Crystal, Space group, System, Method, Remark, Result
one adsorbed Ni atom on an Pt(100) substrate, -, -, transition-state theory on RPBE with r2SCAN+rVV10's prefactor, "the same calculation in r2SCAN+rVV10 missed its lab check on barriers; the prefactor is assumed, and may be tenfold off", "site-exchange rate per path with a top-layer atom, 25 °C 8300 s⁻¹; site-exchange rate per path with a top-layer atom, 100 °C 460000 s⁻¹; site-exchange rate per path with a top-layer atom, 250 °C 4.5e+07 s⁻¹; site-exchange rate per path with a top-layer atom, 400 °C 5.7e+08 s⁻¹"
bare Rh(111), -, "band of the Co-C stretch of C bonded to Co, O and three Rh (mixed with the symmetric Rh-C stretch of C bonded to Co, O and three Rh; the higher in wavenumber of 2 such; one mode per cell) at the reacting site after the step CoCp(CO)2 → Co(C5H5)(CO)* + CO*, 1.0 nm² cell", PBEsol, not checked against measurements; the product may have lower forms, surface-normal component of the infrared intensity per cell 12 km/mol
AlTi2N, "P6_3/mmc, No. 194", interstitial boron (B_i) diffusion, r2SCAN+rVV10 on rescaled r2SCAN geometries, not checked against measurements, diffusion barrier in the (001) plane without zero-point correction 1.19 eV; ZPE-corrected (001) in-plane migration barrier (ZPE from r2SCAN) 1.18 eV
Ir(100) with an adlayer of O atoms, -, in-plane cell area 1.19 nm², harmonic free energies on optB88-vdW//rev-vdW-DF2, "rough, and ignores reactions", "equilibrium θ under O2 (10 Pa, 200 °C) 13.4 per nm²; equilibrium θ under O2 (10 Pa, 300 °C) 13.4 per nm²; equilibrium θ under O2 (10 Pa, 400 °C) 13.4 per nm²"
"OH-terminated SiO2(101) (α-cristobalite, single silanols, 4.9 OH nm⁻²)", -, "etch step (*NH)Si(CH3)3 + H2O(g) → *NH2 + Si(CH3)3(OH)(g) (H2O breaking the last Si-N back bond), simulation cell of 1.63 nm²", r2SCAN+rVV10, -, "highest occupied energy level of the slab relative to vacuum after the reaction step and removal of any gaseous product -6.55 eV; bottom of the slab's unoccupied states relative to vacuum at the end of the step, with any evolved gas removed -1.22 eV; change in outward dipole moment per cell after the reaction step and removal of any gaseous product, relative to the surface before the step 0.22 e Å"
antimonselite (antimony(III) selenide), -, sodium interstitial defect, r2SCAN+rVV10, this charge state isn't settled, Bader charge of the Na atom in charge state -1 0.83 e
zircon-type ZrSiO4, -, "nitrogen–lanthanum complex (N_O–La_Zr), charge +1, spin 1/2, about C1 symmetry, nucleus: Si with 3 O at 1.59 to 1.60 Å and 1 N at 1.81 Å, 1.81 Å from the atom with the most spin", DD-PBE0 on HSE06 geometries, "a lower, rearranged state exists", spin density integrated over the atom's Voronoi cell 0.004 electrons
"(NH2 + H)/GaN(10-10) at full coverage (one NH2 atop each surface Ga, one H atop each surface N)", -, "band of the N-H stretch of weakly hydrogen-bonded NH bonded to three Ga (one mode per cell) at the reacting site after the step N-H* + HfCl4 → N-HfCl3* + HCl, in-plane cell area of 1.0 nm²", PBEsol, the product may have lower forms, harmonic vibrational wavenumber ν̃ 3228 cm-1
β-Si3N4, P63/m, "interstitial Ta, net spin 0 μB at charge -1 and 1 μB at charge -2, in a metastable form at charge -1", DD-r2SCAN, one charge is never the lowest (negative U); a lower electronic state was found; the same atoms are lower as another defect; such values missed their lab check, "spectral width of the emission at T = 0 K (e⁻ capture, initial q = -1) 0.49 eV; 0 K emission peak width (FWHM) for capture of a VBM hole by the -2 charge state 0.50 eV"
reaction Mo((CH3)3CN)2(N(CH3)2)2* → Mo((CH3)3CN)2(N(CH3)2)* + N(CH3)2* on Si-terminated tetragonal MoSi2(112) precovered with 2.4 N(CH3)2 per nm², -, in-plane cell area 1.65 nm², harmonic transition-state theory on RPBE//rev-vdW-DF2, "the surface itself rearranges; the layer rearranges into a higher form than its reference, and a lower one may exist; may be too fast, as any rise to the separated fragments isn't counted", "log10 of the reactive uptake coefficient at 300 °C, excluding site blocking by the layer -40.6"
metathesis reaction Ga(C2H5)2F + Zn(C2H5)2 → Ga(C2H5)3 + Zn(C2H5)F in the gas phase, -, -, collision-limit rate theory on ωB97M-V//ωB97X-D3(BJ), "not checked against measurements; no saddle was found, and the real rate may be far lower", decadic logarithm of an upper limit on the reaction rate constant in cm³ per molecule per second at 100 °C in the high-pressure limit -12.0; decadic logarithm of an upper limit on the reaction rate constant in cm³ per molecule per second at 200 °C in the high-pressure limit -11.5; decadic logarithm of an upper limit on the reaction rate constant in cm³ per molecule per second at 300 °C in the high-pressure limit -11.2; decadic logarithm of an upper limit on the reaction rate constant in cm³ per molecule per second at 400 °C in the high-pressure limit -11.0
ordered ZnSe0.25S0.75, "P-43m, No. 215", "magnesium interstitial defect, ordered alloy, chemical potentials referenced to the elemental phases", rev-vdW-DF2 with HSE06 band edges, a lower state may be missing; not checked against measurements, "formation energy (E_F = E_g/2) 0.63 eV; energetically most favorable charge state, Fermi level halfway between VBM and CBM 2 e"
monoclinic zirconium oxide, -, "zirconium-site strontium, charge -1, spin 1/2, about C1 symmetry, nucleus: Zr with 7 O at 2.05 to 2.26 Å, 6.83 Å from the atom with the most spin", DD-PBE0 on HSE06 geometries, this charge is never the stable one; the isotropic part is numerically unsure by about 3 MHz; the isotropic part lacks core polarization, isotropic component of the ⁹¹Zr hyperfine tensor -1.72 MHz
zinc-blende InP, F-43m, "In on P's site, in its lowest form at each charge", r2SCAN, -, "defect relaxation volume in charge state +1 at E_F = E_VBM 20.2 Å3; V_rel (q = +1, E_F = CBM) 33.9 Å3; ∂E^f/∂ε_biax, (001) plane, tensile ε > 0, q = +1, E_F = VBM -78 meV/%; slope of defect formation energy vs. tensile strain, uniaxial stress along [110], charge +1, Fermi level at the valence band edge -39 meV/%"
zinc-blende CdTe, F-43m, "Sn on Cd's site, in its lowest form at each charge", DD-r2SCAN, not checked against measurements, "principal value of the isotropic elastic dipole tensor, P, for q = +2 and E_F = E_VBM (positive = expansive) 4.4 eV"
H-passivated Si(111) (one H per top Si) after 7.8 per nm² of H-to-Br exchange, -, "one impact of a neutral 25 eV Ar atom, polar angle 0°, aim 0.1 Å from highest Si, trajectory clearing Br at 2.2 Å above the top by 0.10 Å and Si at the top by 0.10 Å, T_slab = 0 K", r2SCAN+rVV10 on r2SCAN geometries, "not checked against measurements; one trajectory, not a mean", reaction energy for initial slab + free projectile → relaxed slab + outgoing species at rest 7.01 eV
"amorphous mixed oxide of indium, gallium and zinc in the atomic proportions 5:1:6", -, "O atom (neighbours Zn at 2.03 Å (which has 5 O), In at 2.06 Å (5 O), In at 2.14 Å (5 O), In at 2.34 Å (6 O)), sample 5, generated by quenching, no defect introduced, smeared by 1 eV, energy axis anchored to the peak position measured for ZnO", r2SCAN with a full core hole, such values missed their lab check; a learned potential made the glass, "rising-edge energy at 0.25 Mb in the O K-edge absorption spectrum 531.72 eV; O K-edge absorption centroid position in the 528–548 eV window 538.26 eV; photon energy of the 1st of 3 absorption maxima at the oxygen K edge 534.3 eV; E_peak (O K-edge XAS, 2nd of 3 peaks) 538.6 eV; energy position of peak 3 of 3 in the O K-edge absorption spectrum 547.1 eV"
gas-phase reaction Mo(cyclo[CH2CHCHCHCHCHCH])(CO)2 + Si(OH)(OSiH3)3 → MoH(OSi(OSiH3)3)(cyclo[CH2CHCHCHCHCHCH])(CO)2, -, second reactant: a molecular model of a lone silanol; surface modeled: silica, ωB97X-D3(BJ), the path may end in a higher isomer of the product, separation in the product of the hydrogen and oxygen atoms whose bond was cleaved 3.57 Å; Mayer's bond order for the ruptured hydrogen-oxygen bond in the reaction product 0.00
perovskite BaZrO3 with 1 Bi for Ba and 1 Li for Ba in 8 formula units, -, "lowest arrangement found, stress-free, space group P4mm, pseudocubic axes a ≤ b ≤ c", PBEsol, the same calculation in PBEsol on the r2SCAN+rVV10 structure missed its lab check, ε_∞ along a 4.92; high-frequency dielectric constant along b 4.92; ε_∞ along c 4.88
bilayer of α-In2Se3-type Al2Se3 (fourfold side down) sliding from AbBcA BaAcB to AbBcA CbBaC stacking, -, "stacking sequence read from the bottom up, capital letters denote anions", optB86b-vdW, "not checked against measurements; rough, as the gap is nearly or fully closed; sensitive to the choice of valence shells; a change to the β form may be easier than sliding", sliding barrier (out of AbBcA BaAcB stacking) 15.67 meV per unit cell; sliding barrier per area (out of AbBcA BaAcB stacking) 1.279 meV/Å²; sliding barrier (out of AbBcA CbBaC stacking) 13.76 meV per unit cell
"Sr/Nb co-substituted Pca2₁ ZrO2 (Sr on 6.25% of cation sites, Nb on 12.5% of cation sites)", -, "fully relaxed at zero stress, one Zr26Nb4Sr2O64 special quasirandom structure, uniform switching path that exchanges the polar and spacer layers", r2SCAN+rVV10, not checked against measurements, "activation barrier for ferroelectric switching 29.9 meV per formula unit; ΔE between final and initial polarization states, E_final − E_initial, with dopants kept on their original sites 5.1 meV per formula unit; ½ΔP on switching, c-axis component 49.0 μC/cm2"
4H-SiC, P63mc, "Sc on Si's site next to a vacancy of Si, on the quasi-cubic site of Si and the quasi-cubic site of Si, net spin 2 μB at charge -1 and 3 μB at charge -2, in a metastable form at charge -2", DD-r2SCAN, "the same atoms are lower as another defect; the spin is unsure; a lower electronic state was found; the pair isn't bound at some charges; the carrier changes its orbital on the way; one vibration describes it poorly; such barriers missed their lab check, and real ones can be far lower", "classical activation energy for electron capture at charge -1, from the CC diagram 0.03 eV"
"hydrogenated silicon-rich silicon nitride (SRN, a-SiN:H, H atomic fraction 13%) represented by Si52N56H16", -, "reaction Si-H + NH3 → Si-NH2 + H2 of one molecule with one Si-H bond, for a single site chosen for its low-energy transition state, bond length 1.48 Å, the Si under attack bound to 1 H and 3 N and the departing H to 1 Si", r2SCAN+rVV10, the glass is a bond-switching model; a higher saddle may lie on the way, theoretical supercell bandgap at the Γ point in the transition state 2.68 eV
(100) surface of Si0.5Ge0.5 in the 2×1 reconstruction with one H at each end of every dimer, -, "etch step (*Ge)2(*SiH)Ge• + CCl4(g) → (*Ge)2(*SiH)GeCl + CCl3(g) (the dangling bond taking Cl from CCl4), simulation cell of 1.22 nm²", r2SCAN+rVV10, "its k-points omit Γ, so the gap may be too wide; one random arrangement of the alloy", "bottom of the slab's unoccupied states relative to vacuum at the end of the step, with any evolved gas removed -3.72 eV"
"(111) surface of aluminum, initially bare, with 3.6 bromine atoms added per square nanometer", -, "recoil ejection of Br from the surface, topmost Br, bonded to 1 surface Al atom, initial velocity along the outward normal, 0.83 nm² supercell, T = 0 K", r2SCAN molecular dynamics, "this method missed its lab check on differences between elements' cohesive energies; from the kinematics of one elastic head-on hit from behind, so not a sputtering threshold", minimum incident He ion energy to reach the recoil threshold 19.1 eV; minimum incident Ne ion energy to reach the recoil threshold 5.40 eV; minimum incident Ar ion energy to reach the recoil threshold 3.91 eV; minimum incident Kr ion energy to reach the recoil threshold 3.48 eV; minimum incident Xe ion energy to reach the recoil threshold 3.70 eV; lowest primary electron energy able to impart the threshold recoil 114 keV
Pd at the coincidence interface of Mo(110) with N-terminated TiN(111), -, "one solute atom per 0.98 nm², matched at 14:13 surface cells, rotated by 0.8°, TiN strained by 0.2% and -2.7%", r2SCAN, "not checked against measurements; an idealized interface, with no sites tried inside the TiN; the fracture surfaces are metastable", "ΔE_seg (free surface) for a solute moving from a bulk Mo substitutional site onto the Mo fracture surface, negative if bound -1.95 eV"
amorphous In-Ga mixed oxide with a molar In-to-Ga ratio of 2:1, -, "In atom (bonded to 6 O at 2.05 to 2.32 Å), undefected host, quenched structure no. 6", HSE06 on r2SCAN geometries, "such values missed their lab check, which had only other elements; a learned potential made the glass; the sign means little, as η is near 1", QCC C_Q for In-115 301 MHz
OH-terminated m-HfO2(001) (7.6 bridging OH nm⁻²), -, "surface Hf atom (bonded to 6 O, and to F of the adsorbate; 1.1 Å below the adsorbate-free surface's top heavy atom) beside intact adsorbed XeF2, surface concentration Γ = 0.95 nm⁻²", HSE06 ΔSCF on r2SCAN+rVV10 geometries, "its lab check passed, but had no case like this; at best metastable, as a reacted form is lower; less sure for a transition metal in a compound", Hf 4f7/2 binding energy shift relative to the substrate peak 0.05 eV
amorphous In-Ga-Zn oxide (In:Ga:Zn = 3:1:2), -, "O atom (neighbours Ga at 1.86 Å (which has 4 O), In at 2.08 Å (6 O), In at 2.20 Å (6 O); 2.85 Å from the defect) at an O vacancy holding one H (charge -1; as H on metal; the missing O was bonded to 1 In, 1 Ga and 2 Zn; nearest metals Ga at 2.0 Å, Zn at 2.1 Å, Zn at 2.1 Å, In at 2.5 Å and Ga at 3.3 Å)", r2SCAN, "such values missed their lab check; a learned potential made the glass; it may ionize in a larger cell; metals trap two of the electrons, and in HSE06 such forms are almost never as stable as charge +1", C_Q (e²qQ/h) of ¹⁷O -4.41 MHz; asymmetry parameter η of the electric field gradient tensor 0.67
amorphous Ta2O5, -, "one Ne atom, at one cell's lowest site, centred 2.38 Å from the nearest atom of the undisturbed glass, closest contact Ne to O 2.49 Å, at rest", r2SCAN+rVV10, a learned potential made the glass, harmonic vibrational frequency of the guest's highest mode with the glass atoms frozen 200 cm-1; rigid-host harmonic frequency ω of guest mode 2 (in descending order of frequency) 140 cm-1; 3rd highest harmonic frequency of the guest (host atoms fixed) 80 cm-1
elementary step Si2H6(ads) + Cl(ads) → SiH3SiH2(ads) + HCl(ads) on Si-terminated TaSi2(10-12) at a precoverage of 9.2 Cl nm⁻², -, in-plane cell area 1.53 nm², optB88-vdW//rev-vdW-DF2, "not checked against measurements; the surface itself rearranges; the layer rearranges into a lower form than its reference; it may split as it lands; the layer rearranges into a higher form than its reference, and a lower one may exist; an adsorbed state may be short-lived; the layer has a lower arrangement that the search missed; may include a further rebuilding of the surface; the layer is metastable", reaction energy with each species adsorbed separately 0.86 eV
ordered Hf0.5Zr0.5O2, "Pc, No. 7", "hafnium-site tungsten, polar orthorhombic phase, Hf and Zr in alternate (001) planes, charge -1, spin 3/2, about C1 symmetry, nucleus: W with 6 O at 2.06 to 2.21 Å, part of the defect and with the most spin", PBEsol on HSE06 geometries, "transition-metal guests' couplings missed their lab check; much of the isotropic part may be the PAW potential's error; the PAW potential made test molecules' isotropic parts too large; the orbital term is left out, and may be large; the isotropic part lacks core polarization", ¹⁸³W Fermi contact coupling a_iso -76.0 MHz